DFT results

With DFT-PBEsol, we obtain for CdInGaSe4 (I-4) (biaxially strained by -4.5% in the (110) plane) a mean atomic volume of 25 Å3/atom.
Calculations on Li2CuClBr2 (P3m1) with DFT (LDA) yield a mean atomic volume of 18 Å3/atom.
With MEAM (force field), we obtain for MnCoNi (P3m1) a mean atomic volume of 11 Å3/atom.
Calculations on TaVS5 (I4mm) (pressure: 2 GPa) with DFT-PBE yield a mean atomic volume of 31 Å3/atom.
Calculations on AuO2 (Cmcm) with PBE+D3(BJ) (remark: doubtful) yield a mean atomic volume of 14 Å3/atom.
Calculations on Pb2ZrTiO6 (Pmm2) with DFT-PBE yield a mean atomic volume of 14 Å3/atom.
With SevenNet-0 (machine-learned potential), we obtain for PdNi (R-3m) (biaxially strained by -0.75% in the (0001) plane) a mean atomic volume of 13 Å3/atom.
Calculations on MgCd2HgS4 (Cm) with DFT-PBEsol yield a mean atomic volume of 24 Å3/atom.